{"formula": "rhombohedral KAgPtCl6", "sg": "R3", "xc": "r2SCAN+rVV10", "formation enthalpy [eV atom⁻¹]": -1.04}
{"formula": "tetragonal LiThSnSb", "sg": "P4/nmm", "xc": "r2SCAN+rVV10", "volume [Å3/atom]": 25.5}
{"formula": "(110) tetragonal Ba2As surface", "sg": "I4/mmm", "case": "alternative slab cut", "xc": "r2SCAN+rVV10", "surface formation energy [J m-2]": 0.60}
{"formula": "rhombohedral BiAlO3", "sg": "R3c", "case": "Be on Al's site", "xc": "the study of a defect (r2SCAN, against HSE06's band edges)", "energy of formation of the defect with the Fermi energy at the gap centre, in the growth limit that favours it [eV]": 0.87}
{"formula": "rhombohedral YAlO3 (yttrium orthoaluminate)", "sg": "R-3c", "xc": "DD-r2SCANH with spin-orbit coupling", "minimum direct energy gap less the fundamental gap with the dielectric-dependent hybrid DD-r²SCANH [eV]": 0.05}
{"formula": "(0001) rhombohedral LiLa2Th2Te5 surface", "sg": "R-3m", "xc": "r2SCAN+rVV10", "work function φ [eV]": 3.44}
{"formula": "CuI, doped with 10^15.1 cm⁻³ Se, grown at 200 °C with anion share 1", "xc": "VASP (PBEsol with hybrid band edges)", "decimal logarithm of the hole number density per cubic centimetre": 19.03, "acceptor depth [eV]": 0.375, "log₁₀(compensating charge density/cm⁻³)": 16.11, "thermodynamic supersaturation [eV]": -0.000220}
{"formula": "Se impurity in Al32Ga16N48 strained by +1.3%", "xc": "HSE (32% exact exchange)", "E − E(unstrained binaries) [meV per cation]": 9}
{"formula": "LiMg2Ga", "sg": "Fm-3m", "xc": "r2SCAN", "total magnetic moment per atom [μB/atom]": 0.00}
{"formula": "Al(100) homoepitaxy under −2% strain at 290 K and a deposition rate of 3 ML/s", "xc": "PBE", "activation barrier for downward interlayer transport [eV]": 0.563}
{"formula": "rhombohedral ScOI (scandium oxyiodide)", "sg": "R-3m", "xc": "r2SCAN+rVV10", "computed minimum direct band gap [eV]": 2.25}
{"formula": "tetragonal LiBiCr2O8", "sg": "I-4", "xc": "r2SCAN+rVV10", "computed VBM–CBM gap [eV]": 1.97}
{"formula": "orthorhombic NiGe2 (nickel digermanide)", "sg": "Cmce", "xc": "r2SCAN", "crystal density [g cm⁻³]": 7.62, "formation energy with respect to competing phases [meV per atom]": 89, "cohesive energy per atom [eV atom⁻¹]": 4.22, "DOS at the Fermi level [per eV per atom]": 0.37}
{"formula": "SiC: 4H-SiC with 2 Cl and 1 H added, in charge state +2, structure 14fd42", "xc": "Our DFT code (PBEsol)", "E − E_initial [eV]": 0.16}
{"formula": "LuIr3", "sg": "Pm-3m", "case": "(221) surface", "xc": "PBE", "surface formation energy [J m-2]": 1.87}
{"formula": "trigonal Sc3Ni4Sn3", "sg": "P3m1", "xc": "r2SCAN", "computed VBM–CBM gap [eV]": 0.00}